Calculated properties

adsorbed CH3N(CH2)CH2CH2N on Co/Si-terminated CoSi2(110)
functional: rev-vdW-DF2
minimum adsorbate–surface C–Si distance: 1.96 Å
minimum adsorbate–surface N–Co distance: 2.12 Å
minimum adsorbate–surface N–Si distance: 1.75 Å
longest carbon-nitrogen bond length in the adsorbate: 1.50 Å
C–C bond distance in the adsorbate: 1.53 Å

CHCHCH adsorbed on Si-terminated NiSi2(111) with 15.6 × 10¹⁴ atoms/cm² of predeposited Si, supercell area of 1.15 nm²
functional: rev-vdW-DF2
remark: the surface itself rearranges; the layer rearranges into a lower form than its reference
minimum adsorbate–surface C–Si distance: 1.86 Å
longest carbon-hydrogen bond length in the adsorbate: 1.10 Å
longest C-C bond length in the adsorbate: 1.48 Å